DFT (PBEsol) predicts that NbWFe4 in P63mc, no. 186 has a net magnetization of 0.24 μB/atom.
r2SCAN meta-GGA gives Ca2SnN2 in Cmce a net magnetization of 0.00 μB/atom.
r2SCAN meta-GGA gives ZrCoPd2 in Pbcm, no. 57 a net magnetization of 0.00 μB/atom.
r2SCAN meta-GGA gives Ba2YGaTe5 in Cmc21, no. 36 a net magnetization of 0.00 μB/atom.
r2SCAN meta-GGA gives Si6B7P7H36 in R3, no. 146 a net magnetization of 0.00 μB/atom.
r2SCAN meta-GGA predicts that MgNi3C in Pm-3m (remark: the magnetic order is undecided) has a net magnetization of 0.11 μB/atom.
r2SCAN+U predicts that BiCu2O2(PO4) in Pnma, no. 62 has a net magnetization of 0.00 μB/atom.
r2SCAN meta-GGA gives Cs2KAu3Bi2 in P21/m a net magnetization of 0.00 μB/atom.
r2SCAN meta-GGA gives HfPdGe in F-43m, no. 216 a net magnetization of 0.00 μB/atom.
r2SCAN+rVV10 gives ordered Cd0.75Zn0.25Se in P-43m, no. 215 a net magnetization of 0.00 μB/atom.
r2SCAN+rVV10 predicts that Mn2Sn in P4/nmm has a net magnetization of 0.00 μB/atom. Experiment gives Mn2Sn (P63/mmc) a saturation moment per atom of 0.9 μB.
r2SCAN meta-GGA predicts that Fe3Co4Al in P4/mmm, no. 123 has a net magnetization of 1.87 μB/atom.
r2SCAN meta-GGA predicts that ordered W0.8Mo0.2 in I4/m, no. 87 has a net magnetization of 0.00 μB/atom.
r2SCAN meta-GGA predicts that Ti4ON4 in I4/m has a net magnetization of 0.00 μB/atom.
r2SCAN meta-GGA gives KSrRhNbO6 in Fdd2, no. 43 a net magnetization of 0.10 μB/atom.
r2SCAN meta-GGA predicts that AuGaZrO4 in P31m, no. 157 has a net magnetization of 0.00 μB/atom.
r2SCAN+U gives Cs5Ni2Fe3O10 in Cc (remark: the magnetic order is undecided) a net magnetization of 0.00 μB/atom.
r2SCAN meta-GGA predicts that NbN2 in P4/mmm, no. 123 has a net magnetization of 0.00 μB/atom.
r2SCAN meta-GGA predicts that BiAlO3 in Pcca has a net magnetization of 0.00 μB/atom.
r2SCAN meta-GGA predicts that YCo2 in I41/amd, no. 141 has a net magnetization of 0.74 μB/atom. Experiment gives YCo2 (amorphous) a saturation moment per atom of 1.07 μB (approximate, moment per Co atom).
r2SCAN+rVV10 gives LiGdHfO4 in Pnma, no. 62 (remark: the magnetic order is undecided) a net magnetization of 0.00 μB/atom.
r2SCAN+rVV10 predicts that YPSe3 in P63/m, no. 176 has a net magnetization of 0.00 μB/atom.
r2SCAN meta-GGA gives Mn2VO5 in C2/c, no. 15 a net magnetization of 0.00 μB/atom.
r2SCAN+rVV10 gives Bi2B9S9 in P-3m1, no. 164 a net magnetization of 0.00 μB/atom.
r2SCAN meta-GGA gives La4RuPt3 in Pmm2, no. 25 a net magnetization of 0.00 μB/atom.
DFT-LDA gives Pd4H3 in Pm-3m a net magnetization of 0.00 μB/atom.
r2SCAN+rVV10 predicts that K3InAs2 in Ibam has a net magnetization of 0.00 μB/atom.
r2SCAN+rVV10 predicts that Y2Ni2S5 in P3 has a net magnetization of 0.00 μB/atom.
r2SCAN+U gives Mn2MoO6 in P2/c, no. 13 a net magnetization of 0.89 μB/atom.
r2SCAN meta-GGA gives Be2As2O7 in P-1 a net magnetization of 0.00 μB/atom.
r2SCAN+rVV10 gives CrP2N5 in Imm2, no. 44 a net magnetization of 0.00 μB/atom.
r2SCAN+U gives CrMoO4 in I41md, no. 109 a net magnetization of 0.67 μB/atom.